Calculated properties

| Compound | Space group | Functional | Result |
|---|---|---|---|
| Hf₆IrIn₂ | P-62m | r2SCAN | indium 5p occupation number per atom 2.5; occupied In 5p band centre relative to EF -2.41 eV |
| LaCo₄Sn₆ | I-42m | r2SCAN | tin 5s occupation number per atom 1.4; occupied Sn 5s band centre relative to EF -7.85 eV; tin 5p occupation number per atom 2.6; occupied Sn 5p band centre relative to EF -3.56 eV |